Simulation summary

Mo₂Ta₃W (010) surface (space group Amm2), d_slab = 6.4 Å by r²SCAN -> mean nearest-neighbor separation 2.572 angstrom, height difference between the highest and lowest nuclei in the film 4.769 angstrom, minimum nearest-neighbour distance 2.474 angstrom
TlBS3 (space group P21/c), (010) surface, 11.8 Å film by r²SCAN -> mean nearest-neighbor separation 2.158 angstrom, height difference between the highest and lowest nuclei in the film 9.704 angstrom, minimum nearest-neighbour distance 1.900 angstrom